Simulation summary

| formula | case | method | remark | result |
|---|---|---|---|---|
| gas-phase reaction ZnMe(NHiPr) → ZnHMe + HN=CMe2 | - | CCSD(T)//PBE0-D3(BJ) | not checked against measurements | reaction enthalpy at 298 K 104.5 kJ/mol |
| gas-phase dissociation BMe(OMe)2⁺ → BMe(OMe)⁺ + OCH3 | - | ωB97M-V//ωB97X-D3(BJ) | not checked against measurements | dissociation energy at 0 K 1.40 eV |
| clean, fully strained Si₀.₅Ge₀.₅(001)-2×1, lattice-matched in plane to Si (strain −2.0%) | reaction AsH3(g) → AsH2* + H* (dissociative adsorption) at the two atoms of one dimer (bare Si and bare Si), 2.36 nm² cell | transition-state theory on rev-vdW-DF2//r²SCAN+rVV10 | r2SCAN+rVV10 missed its lab check on barriers; one random arrangement of the alloy | log10 of the rate of crossing the barrier in s⁻¹ (from the gas at 1 Torr, per free site, 400 °C) 3.2; log10 of the rate of crossing the barrier in s⁻¹ (from the gas at 1 Torr, per free site, 600 °C) 3.1; log10 of the rate of crossing the barrier in s⁻¹ (from the gas at 1 Torr, per free site, 800 °C) 3.0; log10 of the rate of crossing the barrier in s⁻¹ (from the gas at 1 Torr, per free site, 1000 °C) 3.0; log10 of the rate constant of crossing the barrier in s⁻¹ (from the adsorbed state, 400 °C) 7.5; log10 of the rate constant of crossing the barrier in s⁻¹ (from the adsorbed state, 600 °C) 8.7 |
| atomic H adsorbed on bare α-quartz SiO2(0001), closed by siloxane bridges | coverage 0.70 per nm² | HSE06-D3//r²SCAN+rVV10 | not checked against measurements | adsorption energy (negative if bound) -0.04 eV; adsorption energy (against half a free H2 molecule) 2.23 eV |